Computed values

| crystal | space group | case | theory | result |
|---|---|---|---|---|
| NaCdAlCl6 | P312 | - | r2SCAN+rVV10 | electron mass m* in the basal (ab) plane 0.44 m_e; c-axis electron effective mass 0.52 m_e |
| rhombohedral In4 Mg1 Pd2 | R-3m | - | r2SCAN meta-GGA | ρλ product along the least favorable axis 19.7 ×10⁻¹⁶ Ω m² |
| monoclinic Ge1 In2 Te4 Y1 | P2/m | - | r2SCAN+rVV10 | imaginary part of the interband dielectric function at 3 eV 23; imaginary part of the interband dielectric function at 5 eV 6.5 |
| orthorhombic Ir1 Pd2 V1 | Amm2 | 193Ir Mössbauer resonance | r2SCAN meta-GGA | Ir isomer shift δ (vs. Ir metal) 0.70 mm/s |